Within rev-vdW-DF2, ordered MoSe0.5Te1.5 [P3m1, #156] (-0.5% (0001) biaxial strain) is found to have an energy relative to the unstrained cell of 0.683 meV/atom and a mean in-plane stress, positive in tension of -0.858 GPa.
Within DFT-r2SCAN, ordered GeS0.5Se1.5 [C2, #5] (-1.2% (001) biaxial strain) is found to have an energy relative to the unstrained cell of 1.211 meV/atom and a mean in-plane stress, positive in tension of -0.493 GPa.
Fe2ZrSi2 (iron zirconium silicide) [I4/mmm, #139] (+2.4% (001) biaxial strain) was studied in MACE-MPA-0 (machine-learned potential), where its energy relative to the unstrained cell equals 6.128 meV/atom and its mean in-plane stress, positive in tension equals 3.285 GPa.
Ba4BiSb (barium bismuth antimonide) [I4mm, #107] (-3% (001) biaxial strain) was studied in PET-OMat-S (machine-learned potential), where its energy relative to the unstrained cell equals 10.73 meV/atom and its mean in-plane stress, positive in tension equals -1.341 GPa.
Within PET-OMat-S (machine-learned potential), In2GaAlN4 (indium gallium aluminum nitride) [Cm, #8] (-2% strain applied along the [100] axis) is found to have an energy relative to the unstrained cell of 3.397 meV/atom and a uniaxial stress, positive in tension of -4.046 GPa.
Within DFT (LDA), SnMoS4 (tin molybdenum sulfide) [P-6m2, #187] (+1.5% strain applied along the [0001] axis) is found to have an energy relative to the unstrained cell of 0.405 meV/atom and a uniaxial stress, positive in tension of 0.692 GPa.
Within PET-OMat-S (machine-learned potential), Ta5W2C7 (tantalum tungsten carbide) [R-3m, #166] (+2% uniaxial deformation along [1-100], cell otherwise fixed) is found to have an energy relative to the unstrained cell of 7.098 meV/atom and a uniaxial stress, positive in tension of 9.822 GPa.
Fe3GaBi intermetallic [R-3m, #166] (-1.6% (0001) biaxial strain) was studied in PET-OMat-S (machine-learned potential), where its energy relative to the unstrained cell equals 5.061 meV/atom and its mean in-plane stress, positive in tension equals -3.367 GPa.
Within DFT-PBE, Al5PAs3Sb [Imm2, #44] (+1.2% (001) biaxial strain) is found to have an energy relative to the unstrained cell of 2.153 meV/atom and a mean in-plane stress, positive in tension of 1.195 GPa.
PbCdTe2 (lead cadmium telluride) [R-3m, #166] (+0.5% (0001) biaxial strain) was studied in DFT-PBE, where its energy relative to the unstrained cell equals 0.254 meV/atom and its mean in-plane stress, positive in tension equals 0.307 GPa.
Within DFT-r2SCAN, a sheet of WS2 (+1% biaxial strain in its plane) is found to have an energy relative to the unstrained cell of 3.391 meV/atom and a mean in-plane stress, positive in tension of 1.869 N/m.
Mg4ZrN4 (magnesium zirconium nitride) [P-43m, #215] (+1% (001) biaxial strain) was studied in PET-OMAD-S (machine-learned potential), where its energy relative to the unstrained cell equals 2.119 meV/atom and its mean in-plane stress, positive in tension equals 2.544 GPa.